Within r2SCAN+rVV10, a Re_{As} center in monoclinic As2Te3 (at the 4i position with 6 Te nearest neighbours at 2.87 Å on average) (remark: this charge state isn't settled) is found to have a shortest Re–Te bond length, q = +2 of 2.64 angstrom, a Re off-site displacement, q = +2 of 0.17 angstrom, a shortest Re–Te bond length, q = +1 of 2.63 angstrom, a Re off-site displacement, q = +1 of 0.09 angstrom, a shortest Re–Te bond length, q = 0 of 2.67 angstrom and a Re off-site displacement, q = 0 of 0.15 angstrom.